Sc2F3Br3, Se substituting for Br in a sheet, 1 in 12 by PBE -> net spin moment of the cell 1 μB, largest spin moment on one atom 0.489 μB